We ran DFT (r2SCAN) on Be2Ga2Al4O11(001) surface (space group C2/c, No. 15) and found that its ionization potential is 7.25 eV.
When the (13-1) surface of BaMg2AlSb3 (space group C2/m) is calculated with r2SCAN+rVV10, the ionization potential is 4.12 eV.